Calculated properties

We ran PBEsol at r²SCAN's lattice on Hf on Zr's site next to Si on Zr's site in monoclinic ZrO2 [P21/c] (charge -1, C1 symmetry) and found that its ⟨d(Si–O)⟩ over 3 O neighbors of the defect Si is 1.693 Å.